{"compound": "MgZn7Se8", "space_group": "F-43m", "system": "Sb on Zn's site, an ordered alloy, on the 4b site with 4 Se neighbours at a mean 2.47 Å", "method": "HSE", "nearest-neighbour Sb–Zn distance, charge state -1 [angstrom]": 2.62, "Δr(Sb) from the lattice site, q = -1 [angstrom]": 0.78}